Within PBEsol on rescaled r2SCAN geometries, cleavage along a (111) plane doped with La at Al sites in Al (aluminum) (No. 225) (La areal density 3.63 nm⁻², i.e. 1 per 4 in-plane primitive cells, uncharged cell, interlayer spacing 2.30 Å at the cut) (remark: not checked against measurements; the guests by themselves already part the crystal) is found to have a rigid ΔW_sep per La atom (doped minus pure crystal) of -0.25 eV, a rigid-block cohesive strength estimated at the separation of maximum traction in r2SCAN of 8.89 GPa and a relative change in cohesive strength vs. the pure crystal (estimated at the r2SCAN peak-stress separation) of -26.8 %.